First-principles data

r2SCAN+rVV10 predicts that an N atom (in C6H18N3Si; bonded to 2 C and Si, and to Si of the surface; N-C 1.49 Å, N-Si 2.09 Å, N-surface Si 1.80 Å) of reacted SiH(NMe2)3 (split into C6H18N3Si (on N and Si) and H (on N)) on β-Si3N4 (0001) surface without adsorbates (adsorption density 0.67 nm⁻²) (remark: the surface is metastable, as it has a lower form; other products may be lower) has a vertical offset Δz from the highest non-H atom of the pre-adsorption surface of 1.5 Å.